Cs$_{3}$YSb$_{2}$Te$_{6}$ (space group C2/m, monoclinic); r²SCAN+rVV10; minimum antimony–tellurium bond distance d$_{min}$: 3.09 Å; minimum yttrium–tellurium bond distance d$_{min}$: 3.10 Å; minimum cesium–tellurium bond distance d$_{min}$: 3.78 Å